DFT results

Compound	Space group	System	Theory	Remark	Result
ordered W0.75Mo0.25O3	Cm	-2.4% uniaxial strain along [100]	GGA-PBEsol	doubtful	hole mass (harmonic mean over directions) 1.624 m_e
PdPtFe6	P4/mmm	-	PET-OMat-S (machine-learned potential)	-	volume 13.0 Å³ per atom